{"formula": "orthorhombic Cu2SiO3", "sg": "Imm2", "xc": "r²SCAN", "splitting of the top two valence bands [eV]": 0.16}
{"formula": "tetragonal Cs2NaTiOF5", "sg": "I4mm", "xc": "r²SCAN", "splitting of the top two valence bands [eV]": 0.00}
{"formula": "tetragonal Tl2ZnSnS4", "sg": "I-42m", "xc": "r²SCAN+rVV10", "splitting of the top two valence bands [eV]": 1.03}
{"formula": "tetragonal La3Ta2N5S2", "sg": "I4/mmm", "xc": "r²SCAN", "splitting of the top two valence bands [eV]": 0.00}
{"formula": "TlBi(CO3)2", "sg": "C2/c", "xc": "r²SCAN", "splitting of the top two valence bands [eV]": 0.23}
{"formula": "Li3HSe", "sg": "Pm-3m", "xc": "r²SCAN", "splitting of the top two valence bands [eV]": 2.27}
{"formula": "triclinic C13H15ClO7", "sg": "P1", "xc": "r²SCAN+rVV10", "splitting of the top two valence bands [eV]": 1.06}
{"formula": "cubic Fr2NaInCl6", "sg": "Fm-3m", "xc": "r²SCAN+rVV10", "splitting of the top two valence bands [eV]": 0.00}
{"formula": "tetragonal BiIn2Te4", "sg": "P4/nnc", "xc": "r²SCAN+rVV10", "splitting of the top two valence bands [eV]": 0.00}
{"formula": "monoclinic Ag2HgGeF8", "sg": "P2/m", "xc": "r²SCAN", "splitting of the top two valence bands [eV]": 0.03}
{"formula": "rhombohedral YSbO3", "sg": "R3m", "xc": "r²SCAN", "splitting of the top two valence bands [eV]": 0.35}
{"formula": "monoclinic Rb2Al2P2O", "sg": "C2/m", "xc": "r²SCAN", "splitting of the top two valence bands [eV]": 0.08}